Relaxed structures from a DFT study of interstitial O at the threading edge (a-type) dislocation in GaN (P63mc)

They can include metastable forms and reference structures, such as a clean host or a free molecule. Learned potentials proposed many of the starting structures, and made any amorphous part.

The defect in the perfect supercell (Ga336N336O), relaxed in r2SCAN:
673
Lattice="17.5099 -19.2996 0 20.6935 19.2996 0 0 0 10.3674" pbc="T T T"
Ga 15.9 -14.667 0.014
Ga 19.101 -14.672 0.013
Ga 22.301 -14.668 0.014
Ga 14.316 -11.928 0.004
Ga 17.505 -11.924 0.007
Ga 20.696 -11.924 0.007
Ga 23.885 -11.928 0.004
Ga 15.913 -9.176 0.001
Ga 19.101 -9.174 0.002
Ga 22.288 -9.176 0.001
Ga 25.473 -9.18 -0.001
Ga 20.694 -6.423 -0.001
Ga 6.365 1.843 0.001
Ga 35.024 1.839 -0.001
Ga 7.96 4.602 0.002
Ga 33.426 4.599 0.001
Ga 17.471 -17.391 0.069
Ga 3.22 1.907 0.07
N 9.549 -9.191 1.947
N 7.957 -6.436 1.943
N 11.138 -6.43 1.947
N 27.063 -6.43 1.95
N 30.245 -6.434 1.947
N 6.365 -3.678 1.937
N 9.546 -3.675 1.945
N 12.73 -3.673 1.948
N 15.915 -3.672 1.95
N 25.471 -3.674 1.949
N 28.655 -3.676 1.948
N 31.838 -3.678 1.946
N 1.588 -0.905 1.879
N 4.774 -0.912 1.934
N 7.953 -0.917 1.947
N 11.136 -0.918 1.948
N 14.321 -0.918 1.949
N 17.507 -0.919 1.949
N 20.693 -0.919 1.949
N 23.879 -0.92 1.949
N 27.064 -0.92 1.948
N 30.248 -0.92 1.948
N 33.431 -0.92 1.948
N 36.607 -0.913 1.939
N 12.729 1.837 1.949
N 15.914 1.835 1.948
N 19.1 1.834 1.948
N 22.286 1.834 1.948
N 25.472 1.834 1.948
N 28.657 1.835 1.949
N 14.322 4.591 1.949
N 17.507 4.588 1.947
N 20.692 4.587 1.946
N 23.878 4.587 1.946
N 27.063 4.589 1.948
N 12.732 7.35 1.949
N 15.914 7.344 1.947
N 19.099 7.341 1.945
N 22.285 7.34 1.944
N 25.47 7.342 1.945
N 28.654 7.346 1.947
N 11.143 10.11 1.949
N 14.324 10.105 1.947
N 17.506 10.096 1.944
N 20.692 10.094 1.941
N 23.877 10.095 1.941
N 27.062 10.099 1.944
N 19.098 12.848 1.94
N 22.284 12.848 1.934
N 15.916 12.86 1.944
N 25.469 12.852 1.938
N 17.509 15.618 1.939
N 20.691 15.599 1.934
N 23.874 15.607 1.924
N 17.491 -17.433 2.007
N 15.911 -14.685 1.965
N 19.101 -14.686 1.966
N 22.289 -14.686 1.966
N 11.142 -11.946 1.951
N 14.32 -11.934 1.956
N 17.507 -11.932 1.959
N 20.695 -11.932 1.96
N 23.881 -11.934 1.956
N 12.73 -9.183 1.951
N 15.915 -9.179 1.954
N 19.101 -9.178 1.955
N 22.287 -9.179 1.954
N 25.472 -9.183 1.952
N 14.322 -6.427 1.95
N 17.508 -6.425 1.952
N 20.694 -6.425 1.952
N 23.879 -6.427 1.951
N 19.1 -3.672 1.95
N 22.286 -3.673 1.95
N 6.364 1.844 1.956
N 9.546 1.84 1.951
N 31.84 1.837 1.951
N 35.021 1.842 1.955
N 3.198 1.865 2.008
N 7.957 4.601 1.955
N 11.139 4.595 1.951
N 30.247 4.592 1.95
N 33.428 4.599 1.954
N 9.551 7.356 1.952
Ga 3.172 -1.842 2.529
Ga 20.699 17.453 2.529
Ga 14.325 -15.62 2.597
Ga 17.505 -15.593 2.616
Ga 20.695 -15.594 2.617
Ga 12.733 -12.863 2.592
Ga 15.912 -12.846 2.598
Ga 19.101 -12.846 2.6
Ga 22.289 -12.847 2.598
Ga 11.141 -10.108 2.588
Ga 14.322 -10.097 2.592
Ga 17.508 -10.094 2.595
Ga 20.694 -10.093 2.595
Ga 23.88 -10.097 2.593
Ga 27.061 -10.106 2.59
Ga 9.549 -7.353 2.584
Ga 28.653 -7.351 2.587
Ga 12.73 -7.346 2.588
Ga 15.915 -7.342 2.591
Ga 19.101 -7.34 2.592
Ga 22.286 -7.342 2.591
Ga 25.471 -7.345 2.59
Ga 4.775 -4.607 2.567
Ga 7.955 -4.598 2.58
Ga 11.138 -4.592 2.586
Ga 14.322 -4.589 2.588
Ga 17.507 -4.588 2.589
Ga 20.693 -4.588 2.59
Ga 23.879 -4.589 2.589
Ga 27.063 -4.592 2.588
Ga 30.246 -4.596 2.586
Ga 6.359 -1.841 2.579
Ga 9.544 -1.838 2.585
Ga 12.729 -1.836 2.587
Ga 15.914 -1.835 2.588
Ga 19.1 -1.835 2.588
Ga 22.286 -1.835 2.588
Ga 25.472 -1.836 2.588
Ga 28.656 -1.838 2.587
Ga 31.84 -1.841 2.585
Ga 35.024 -1.844 2.581
Ga 1.588 0.917 2.573
Ga 4.78 0.918 2.604
Ga 7.955 0.92 2.59
Ga 11.137 0.919 2.588
Ga 14.322 0.919 2.588
Ga 17.507 0.919 2.587
Ga 20.693 0.918 2.587
Ga 23.879 0.918 2.587
Ga 27.064 0.917 2.587
Ga 30.249 0.917 2.588
Ga 33.432 0.918 2.589
Ga 36.605 0.917 2.606
Ga 6.367 3.682 2.597
Ga 9.548 3.678 2.591
Ga 12.73 3.674 2.588
Ga 15.914 3.673 2.587
Ga 19.1 3.672 2.586
Ga 22.285 3.671 2.586
Ga 25.471 3.671 2.586
Ga 28.655 3.672 2.587
Ga 31.838 3.675 2.59
Ga 7.959 6.439 2.593
Ga 11.141 6.433 2.589
Ga 14.322 6.428 2.587
Ga 17.507 6.426 2.585
Ga 20.692 6.425 2.584
Ga 23.878 6.425 2.584
Ga 27.062 6.426 2.585
Ga 30.246 6.43 2.588
Ga 12.733 9.188 2.587
Ga 15.914 9.181 2.584
Ga 19.099 9.179 2.582
Ga 22.285 9.178 2.58
Ga 25.47 9.18 2.582
Ga 28.654 9.184 2.584
Ga 14.325 11.943 2.584
Ga 17.505 11.934 2.581
Ga 20.691 11.932 2.577
Ga 23.877 11.933 2.576
Ga 27.062 11.938 2.579
Ga 15.919 14.699 2.582
Ga 19.096 14.688 2.574
Ga 22.284 14.687 2.569
N 12.736 -12.865 4.545
N 15.915 -12.847 4.549
N 22.286 -12.849 4.55
N 11.143 -10.109 4.541
N 14.324 -10.097 4.544
N 17.508 -10.093 4.547
N 20.694 -10.093 4.548
N 23.878 -10.097 4.545
N 27.059 -10.107 4.543
N 9.552 -7.355 4.537
N 28.652 -7.352 4.54
N 12.732 -7.346 4.541
N 15.916 -7.342 4.543
N 19.101 -7.34 4.545
N 22.286 -7.342 4.544
N 25.47 -7.345 4.543
N 4.787 -4.62 4.517
N 7.96 -4.6 4.534
N 11.14 -4.593 4.538
N 14.323 -4.589 4.541
N 17.508 -4.587 4.542
N 20.693 -4.588 4.543
N 23.878 -4.589 4.542
N 27.062 -4.592 4.541
N 30.245 -4.597 4.539
N 3.196 -1.871 4.485
N 6.362 -1.843 4.534
N 9.545 -1.837 4.538
N 12.729 -1.835 4.54
N 15.914 -1.834 4.541
N 19.1 -1.834 4.541
N 22.286 -1.835 4.541
N 25.472 -1.836 4.541
N 28.656 -1.838 4.54
N 31.84 -1.841 4.539
N 35.023 -1.846 4.536
N 7.951 0.921 4.544
N 11.136 0.92 4.541
N 14.321 0.919 4.541
N 17.507 0.919 4.54
N 20.693 0.919 4.54
N 23.879 0.918 4.54
N 27.065 0.917 4.54
N 30.25 0.917 4.541
N 33.436 0.918 4.544
N 9.546 3.677 4.544
N 12.729 3.674 4.541
N 15.913 3.673 4.54
N 19.099 3.672 4.539
N 22.285 3.671 4.538
N 25.471 3.671 4.539
N 28.656 3.672 4.54
N 31.84 3.674 4.543
N 7.957 6.437 4.546
N 11.139 6.432 4.542
N 14.321 6.427 4.54
N 17.506 6.425 4.538
N 20.692 6.424 4.537
N 23.878 6.424 4.537
N 27.064 6.426 4.538
N 30.248 6.429 4.541
N 12.731 9.187 4.54
N 15.911 9.179 4.537
N 19.097 9.177 4.535
N 22.285 9.177 4.533
N 25.472 9.178 4.534
N 28.657 9.181 4.537
N 14.322 11.941 4.537
N 17.5 11.93 4.532
N 20.689 11.929 4.529
N 23.879 11.93 4.529
N 27.068 11.932 4.531
N 15.915 14.696 4.535
N 19.088 14.678 4.523
N 22.284 14.68 4.522
N 20.678 17.429 4.483
N 14.329 -15.623 4.551
N 17.511 -15.598 4.562
N 20.69 -15.602 4.566
N 19.101 -12.845 4.553
N 1.588 0.907 4.564
N 4.768 0.918 4.558
N 36.618 0.917 4.56
N 6.363 3.679 4.551
Ga 1.59 -0.962 5.082
Ga 23.885 15.588 5.146
Ga 17.51 -17.442 5.187
Ga 15.909 -14.684 5.187
Ga 19.1 -14.679 5.201
Ga 22.291 -14.686 5.187
Ga 11.142 -11.947 5.181
Ga 14.32 -11.934 5.184
Ga 17.506 -11.929 5.189
Ga 20.695 -11.929 5.189
Ga 23.881 -11.934 5.185
Ga 9.55 -9.193 5.177
Ga 12.73 -9.183 5.181
Ga 15.914 -9.178 5.184
Ga 19.101 -9.176 5.185
Ga 22.287 -9.177 5.185
Ga 25.472 -9.182 5.182
Ga 7.958 -6.439 5.173
Ga 11.139 -6.43 5.178
Ga 14.322 -6.426 5.181
Ga 17.508 -6.424 5.182
Ga 20.694 -6.424 5.183
Ga 23.879 -6.426 5.182
Ga 27.063 -6.429 5.18
Ga 30.245 -6.435 5.178
Ga 6.365 -3.685 5.168
Ga 9.547 -3.676 5.175
Ga 12.73 -3.673 5.179
Ga 15.915 -3.671 5.18
Ga 19.1 -3.671 5.181
Ga 22.286 -3.671 5.181
Ga 25.471 -3.673 5.18
Ga 28.655 -3.676 5.178
Ga 31.838 -3.679 5.176
Ga 4.762 -0.931 5.164
Ga 7.951 -0.92 5.175
Ga 11.136 -0.918 5.178
Ga 14.321 -0.918 5.179
Ga 17.507 -0.918 5.179
Ga 20.693 -0.918 5.179
Ga 23.879 -0.919 5.179
Ga 27.065 -0.92 5.179
Ga 30.25 -0.921 5.178
Ga 33.434 -0.923 5.176
Ga 36.624 -0.933 5.164
Ga 6.361 1.839 5.192
Ga 9.544 1.838 5.181
Ga 12.729 1.837 5.18
Ga 15.914 1.836 5.179
Ga 19.1 1.835 5.178
Ga 22.286 1.835 5.178
Ga 25.472 1.834 5.178
Ga 28.657 1.835 5.179
Ga 31.842 1.835 5.181
Ga 35.026 1.837 5.194
Ga 3.179 1.851 5.183
Ga 7.957 4.599 5.185
Ga 11.139 4.595 5.181
Ga 14.322 4.591 5.179
Ga 17.507 4.589 5.178
Ga 20.692 4.588 5.177
Ga 23.878 4.588 5.177
Ga 27.063 4.589 5.178
Ga 30.247 4.591 5.18
Ga 33.429 4.596 5.185
Ga 12.732 7.35 5.179
Ga 15.914 7.343 5.177
Ga 19.099 7.341 5.175
Ga 22.285 7.34 5.175
Ga 25.47 7.341 5.175
Ga 28.655 7.345 5.178
Ga 9.551 7.355 5.183
Ga 11.143 10.11 5.18
Ga 14.324 10.104 5.177
Ga 17.504 10.094 5.174
Ga 20.691 10.092 5.172
Ga 23.878 10.093 5.171
Ga 27.064 10.096 5.173
Ga 19.095 12.843 5.168
Ga 22.284 12.843 5.167
Ga 25.474 12.845 5.165
Ga 15.916 12.858 5.174
Ga 17.51 15.612 5.171
Ga 20.683 15.592 5.151
N 1.617 -1.426 6.957
N 17.47 -17.339 7.136
N 22.315 -14.656 7.139
N 15.882 -14.648 7.138
N 11.141 -11.947 7.134
N 14.311 -11.922 7.136
N 17.504 -11.923 7.142
N 20.699 -11.923 7.142
N 23.889 -11.925 7.137
N 9.551 -9.193 7.131
N 12.727 -9.179 7.133
N 15.913 -9.176 7.137
N 19.101 -9.175 7.138
N 22.289 -9.176 7.138
N 25.474 -9.179 7.135
N 7.961 -6.44 7.127
N 11.139 -6.429 7.131
N 14.322 -6.425 7.134
N 17.508 -6.424 7.135
N 20.694 -6.424 7.136
N 23.88 -6.426 7.135
N 27.064 -6.428 7.133
N 30.243 -6.434 7.131
N 6.37 -3.686 7.123
N 9.549 -3.675 7.128
N 12.731 -3.672 7.132
N 15.915 -3.672 7.133
N 19.1 -3.671 7.134
N 22.286 -3.672 7.134
N 25.471 -3.673 7.133
N 28.655 -3.675 7.132
N 31.835 -3.678 7.129
N 4.766 -0.924 7.122
N 7.955 -0.918 7.129
N 11.137 -0.918 7.132
N 14.321 -0.918 7.132
N 17.507 -0.919 7.133
N 20.693 -0.919 7.133
N 23.879 -0.92 7.132
N 27.065 -0.92 7.132
N 30.25 -0.921 7.132
N 33.434 -0.921 7.129
N 36.634 -0.931 7.122
N 6.354 1.84 7.145
N 9.543 1.839 7.135
N 12.728 1.836 7.133
N 15.914 1.835 7.132
N 19.1 1.833 7.132
N 22.286 1.833 7.131
N 25.472 1.833 7.132
N 28.659 1.834 7.133
N 31.845 1.835 7.135
N 35.038 1.835 7.147
N 3.22 1.931 7.138
N 7.96 4.601 7.139
N 11.14 4.595 7.134
N 14.322 4.589 7.132
N 17.506 4.586 7.131
N 20.692 4.585 7.13
N 23.878 4.585 7.13
N 27.064 4.587 7.131
N 30.247 4.59 7.133
N 33.426 4.598 7.138
N 12.732 7.349 7.133
N 15.912 7.339 7.13
N 19.098 7.336 7.128
N 22.285 7.335 7.127
N 25.471 7.337 7.128
N 28.656 7.341 7.13
N 9.552 7.356 7.136
N 11.143 10.11 7.133
N 14.323 10.103 7.13
N 17.5 10.082 7.126
N 20.69 10.081 7.124
N 23.879 10.082 7.124
N 27.068 10.085 7.126
N 19.081 12.808 7.119
N 22.284 12.817 7.118
N 25.486 12.812 7.118
N 15.913 12.856 7.128
N 20.648 15.491 7.102
N 23.919 15.492 7.096
N 17.505 15.61 7.126
N 19.103 -14.664 7.157
Ga 3.277 -1.996 7.746
Ga 22.283 14.653 7.746
Ga 14.323 -15.62 7.78
Ga 17.464 -15.518 7.789
Ga 20.733 -15.53 7.789
Ga 12.732 -12.862 7.775
Ga 15.9 -12.822 7.782
Ga 19.102 -12.825 7.787
Ga 22.299 -12.826 7.782
Ga 11.142 -10.108 7.772
Ga 14.318 -10.089 7.776
Ga 17.507 -10.086 7.779
Ga 20.695 -10.086 7.779
Ga 23.883 -10.09 7.777
Ga 27.061 -10.105 7.773
Ga 9.552 -7.355 7.768
Ga 28.652 -7.351 7.771
Ga 12.73 -7.343 7.772
Ga 15.915 -7.339 7.774
Ga 19.101 -7.338 7.776
Ga 22.287 -7.339 7.775
Ga 25.472 -7.343 7.773
Ga 4.808 -4.665 7.76
Ga 7.962 -4.601 7.764
Ga 11.14 -4.592 7.769
Ga 14.323 -4.588 7.772
Ga 17.508 -4.587 7.773
Ga 20.694 -4.587 7.773
Ga 23.879 -4.588 7.773
Ga 27.063 -4.591 7.771
Ga 30.245 -4.596 7.769
Ga 6.37 -1.844 7.763
Ga 9.546 -1.838 7.769
Ga 12.729 -1.835 7.771
Ga 15.914 -1.834 7.772
Ga 19.1 -1.834 7.772
Ga 22.286 -1.835 7.772
Ga 25.472 -1.836 7.771
Ga 28.657 -1.838 7.771
Ga 31.841 -1.841 7.769
Ga 35.022 -1.846 7.762
Ga 4.755 0.919 7.785
Ga 7.951 0.92 7.773
Ga 11.136 0.919 7.772
Ga 14.321 0.919 7.771
Ga 17.507 0.918 7.771
Ga 20.693 0.918 7.771
Ga 23.879 0.917 7.771
Ga 27.065 0.917 7.771
Ga 30.252 0.917 7.771
Ga 33.44 0.917 7.773
Ga 36.649 0.916 7.783
Ga 6.372 3.683 7.781
Ga 9.549 3.677 7.775
Ga 12.73 3.673 7.772
Ga 15.914 3.672 7.771
Ga 19.099 3.671 7.769
Ga 22.285 3.67 7.769
Ga 25.471 3.67 7.77
Ga 28.656 3.671 7.771
Ga 31.838 3.673 7.774
Ga 7.961 6.44 7.776
Ga 11.141 6.433 7.773
Ga 14.321 6.426 7.771
Ga 17.505 6.423 7.769
Ga 20.692 6.422 7.767
Ga 23.878 6.422 7.767
Ga 27.064 6.424 7.769
Ga 30.247 6.427 7.772
Ga 12.731 9.187 7.771
Ga 15.909 9.174 7.769
Ga 19.096 9.172 7.766
Ga 22.285 9.172 7.764
Ga 25.473 9.173 7.765
Ga 28.658 9.177 7.769
Ga 14.322 11.941 7.768
Ga 17.492 11.914 7.766
Ga 20.687 11.917 7.76
Ga 23.881 11.918 7.759
Ga 27.075 11.917 7.765
Ga 19.066 14.632 7.763
Ga 15.912 14.696 7.766
Ga 20.608 17.303 7.767
Ga 1.59 1.381 7.938
O 1.403 -0.405 7.979
N 14.328 -15.617 9.734
N 17.492 -15.566 9.744
N 20.709 -15.57 9.743
N 12.734 -12.862 9.729
N 15.91 -12.835 9.734
N 19.101 -12.836 9.738
N 22.292 -12.836 9.735
N 11.143 -10.108 9.725
N 14.322 -10.093 9.729
N 17.508 -10.089 9.731
N 20.694 -10.089 9.732
N 23.88 -10.093 9.729
N 27.06 -10.106 9.727
N 9.551 -7.354 9.721
N 28.652 -7.352 9.724
N 12.731 -7.344 9.725
N 15.915 -7.34 9.727
N 19.101 -7.339 9.728
N 22.286 -7.34 9.728
N 25.471 -7.344 9.726
N 4.78 -4.614 9.713
N 7.957 -4.598 9.718
N 11.139 -4.592 9.723
N 14.322 -4.588 9.725
N 17.507 -4.587 9.726
N 20.693 -4.587 9.726
N 23.878 -4.589 9.726
N 27.063 -4.592 9.725
N 30.245 -4.597 9.723
N 3.191 -1.858 9.688
N 6.362 -1.837 9.715
N 9.544 -1.837 9.722
N 12.729 -1.835 9.724
N 15.914 -1.834 9.725
N 19.1 -1.834 9.725
N 22.286 -1.835 9.725
N 25.471 -1.836 9.724
N 28.656 -1.838 9.724
N 31.839 -1.84 9.722
N 35.019 -1.842 9.715
N 4.761 0.934 9.737
N 7.952 0.921 9.727
N 11.136 0.92 9.725
N 14.321 0.919 9.724
N 17.507 0.919 9.724
N 20.693 0.919 9.724
N 23.879 0.918 9.724
N 27.065 0.918 9.724
N 30.25 0.917 9.725
N 33.434 0.918 9.727
N 36.628 0.927 9.736
N 6.366 3.686 9.735
N 9.547 3.678 9.728
N 12.729 3.674 9.725
N 15.914 3.673 9.723
N 19.099 3.672 9.723
N 22.285 3.671 9.722
N 25.471 3.671 9.723
N 28.656 3.672 9.724
N 31.839 3.675 9.727
N 7.959 6.44 9.73
N 11.14 6.433 9.726
N 14.321 6.427 9.724
N 17.506 6.425 9.722
N 20.692 6.424 9.721
N 23.878 6.424 9.721
N 27.064 6.426 9.722
N 30.247 6.429 9.725
N 12.731 9.187 9.724
N 15.911 9.179 9.721
N 19.097 9.177 9.719
N 22.285 9.177 9.717
N 25.472 9.178 9.719
N 28.656 9.182 9.722
N 14.322 11.941 9.721
N 17.5 11.928 9.719
N 20.689 11.929 9.714
N 23.88 11.93 9.713
N 27.066 11.934 9.718
N 15.915 14.697 9.719
N 19.088 14.674 9.716
N 22.283 14.681 9.701
N 20.666 17.409 9.717
N 1.591 1.105 9.865
Ga 1.577 -0.857 10.205
Ga 4.763 -0.917 10.349
Ga 22.285 12.847 10.348
Ga 23.87 15.607 10.342
Ga 11.141 -11.946 10.365
Ga 9.549 -9.192 10.361
Ga 12.728 -9.18 10.366
Ga 7.957 -6.437 10.357
Ga 11.138 -6.429 10.362
Ga 14.322 -6.425 10.365
Ga 17.507 -6.423 10.366
Ga 23.879 -6.425 10.366
Ga 27.064 -6.429 10.364
Ga 30.245 -6.434 10.361
Ga 6.362 -3.68 10.351
Ga 9.545 -3.675 10.36
Ga 12.729 -3.672 10.363
Ga 15.914 -3.671 10.364
Ga 19.1 -3.67 10.365
Ga 22.286 -3.671 10.364
Ga 25.472 -3.673 10.364
Ga 28.656 -3.675 10.362
Ga 31.838 -3.679 10.36
Ga 7.951 -0.919 10.361
Ga 11.136 -0.918 10.362
Ga 14.321 -0.918 10.363
Ga 17.507 -0.918 10.363
Ga 20.693 -0.918 10.363
Ga 23.879 -0.919 10.363
Ga 27.064 -0.919 10.363
Ga 30.249 -0.921 10.362
Ga 33.432 -0.922 10.361
Ga 36.615 -0.925 10.354
Ga 9.546 1.839 10.365
Ga 12.729 1.837 10.363
Ga 15.914 1.836 10.363
Ga 19.1 1.835 10.362
Ga 22.286 1.835 10.362
Ga 25.472 1.835 10.362
Ga 28.657 1.835 10.363
Ga 31.841 1.836 10.365
Ga 11.14 4.595 10.365
Ga 14.322 4.591 10.363
Ga 17.507 4.589 10.361
Ga 20.692 4.588 10.361
Ga 23.878 4.588 10.361
Ga 27.063 4.589 10.362
Ga 30.246 4.592 10.364
Ga 15.914 7.343 10.361
Ga 19.099 7.341 10.359
Ga 22.285 7.341 10.358
Ga 25.47 7.342 10.359
Ga 28.654 7.346 10.362
Ga 9.552 7.356 10.366
Ga 12.732 7.35 10.363
Ga 11.143 10.111 10.364
Ga 14.324 10.104 10.361
Ga 17.505 10.094 10.359
Ga 20.691 10.093 10.356
Ga 23.878 10.094 10.355
Ga 27.062 10.098 10.359
Ga 19.095 12.842 10.356
Ga 25.47 12.85 10.354
Ga 15.916 12.859 10.358
Ga 17.51 15.615 10.353
Ga 20.689 15.589 10.356
